Task: estimate the r2SCAN meta-GGA result for a (11-20)-oriented surface of 4H-aluminum nitride.
Answer: surface energy γ 2.5 J/m2